Formula & Space group & System & Functional & Band gap by PBEsol+U+V [eV] \\
\hline
Mn2SeS & R-3m, #166 & element: Mn & PBEsol+U+V (U and V by linear response) & 1.68 \\